Calculated properties

delafossite PtCoO₂, Lu_Pt center, site fraction 1/7 | PET-MAD-S 1.6 (machine-learned potential) | substitution energy E_sub: -4.2 eV